crystal  symmetry  method  remark  mixing energy relative to HfZr3N4 and HfZr3C4 in the Cmmm structure [meV/atom]
orthorhombic HfZr3CN3  Amm2  DFT (PBEsol)  doubtful: it includes the strain energy of another functional's geometry  -31.25